* Ba2Bi2O2Te3 (space group C2/m), (20-1) surface: r²SCAN ionization potential (IP) 5.1 eV
* orthorhombic calcium metaborate(001) surface (space group Pbcn, no. 60): r²SCAN ionization potential (IP) 6.5 eV